First-principles data

compound; case; functional; remark; result
Si0.5Ge0.5(100)-(2×1), with one Cl on each dimer atom; one impact of a neutral 25 eV Ar atom, incident along the normal, aimed at a point 0.1 Å from the highest atom, which is Cl, on a line that passes 0.10 Å from Cl 2.0 Å above the top and 0.75 Å from Ge at the top, slab at 0 K; RPBE on r2SCAN geometries; "not checked against measurements; not converged with the k-mesh; one trajectory, not a mean"; residual energy change ΔE (relaxed slab and departed species at rest minus unperturbed slab and free projectile) 6.34 eV
bare MgO(100); one impact of a neutral 50 eV Ar atom, incident along the normal, aimed at a point 0.1 Å from the middle of the widest gap between the top atoms, on a line that passes 1.40 Å from O at the top and 1.45 Å from Mg at the top, slab at 0 K; r2SCAN+rVV10 on r2SCAN geometries; "not checked against measurements; one trajectory, not a mean"; lasting ΔE: relaxed slab with Ar and whatever it lost, at rest, minus pristine slab and free Ar 7.35 eV
p(2×2) asymmetric-dimer model of clean Si(100); one impact of a neutral 25 eV Ne atom, impact along the surface normal, target point offset 0.1 Å from the highest Si, lateral distances 0.10 Å to top Si and 1.82 Å to subsurface Si (1.4 Å deep), substrate temperature 0 K; RPBE on r2SCAN geometries; "not checked against measurements; the slab is thin for this impact; not converged with the k-mesh; one trajectory, not a mean"; residual energy change ΔE (relaxed slab and departed species at rest minus unperturbed slab and free projectile) 5.35 eV
bare amorphous InGaZnO4; one impact of a neutral 25 eV Ar atom, at normal incidence, lateral offsets 1.57 Å from Ga (1.9 Å down from the top) and 1.76 Å from O (2.2 Å down from the top), surface at 0 K; RPBE on r2SCAN geometries; "not checked against measurements; one trajectory, not a mean; a learned potential made the glass"; lasting ΔE: relaxed slab with Ar and whatever it lost, at rest, minus pristine slab and free Ar 2.31 eV
monolayer WSe2; one impact of a neutral 50 eV Ar atom, 0 K slab, normal-incidence trajectory whose line lies 1.12 Å from Se at the top and 1.16 Å from W 1.7 Å under the top; RPBE on r2SCAN geometries; "not checked against measurements; a longer run might end differently; one trajectory, not a mean"; residual energy change ΔE (relaxed slab and departed species at rest minus unperturbed slab and free projectile) 13.29 eV
Ge(100)-(2×1), with one Cl on each dimer atom; one impact of a neutral 25 eV Ar atom, incident along the normal, on a line that passes 0.90 Å from Cl 2.0 Å above the top and 0.65 Å from Ge at the top, slab at 0 K; RPBE on r2SCAN geometries; "not checked against measurements; one trajectory, not a mean"; residual energy change ΔE (relaxed slab and departed species at rest minus unperturbed slab and free projectile) 1.92 eV
α-quartz SiO2(0001) with 9.7 geminal silanols per nm², F-substituted at 9.7 OH sites per nm²; one impact of a neutral 50 eV Ar atom, normal incidence, impact parameter 1.19 Å to F (1.3 Å above the top) and 1.39 Å to Si (at the top), slab at 0 K; RPBE on r2SCAN geometries; "not checked against measurements; one trajectory, not a mean"; residual energy change ΔE (relaxed slab and departed species at rest minus unperturbed slab and free projectile) 3.75 eV
m-HfO2(-111) fluorinated to 18.3 F atoms/nm²; one impact of a neutral 25 eV Xe atom, 0° incidence (along the normal), aimed 0.1 Å from the top Hf atom, passing an F 1.8 Å above the top at 0.54 Å and an Hf at the top at 0.10 Å, slab temperature 0 K; PBEsol on r2SCAN geometries; "not checked against measurements; one trajectory, not a mean"; residual energy change ΔE (relaxed slab and departed species at rest minus unperturbed slab and free projectile) 1.24 eV
reconstructed variant of F-bearing amorphous Al2O3; one impact of a neutral 15 eV Ar atom, 0° incidence (along the normal), aimed 0.1 Å from the top Al atom, passing an F 1.3 Å above the top at 0.84 Å and an Al at the top at 0.10 Å, slab temperature 0 K; RPBE on r2SCAN geometries; "not checked against measurements; one trajectory, not a mean; a learned potential made the glass"; residual energy change ΔE (relaxed slab and departed species at rest minus unperturbed slab and free projectile) 1.37 eV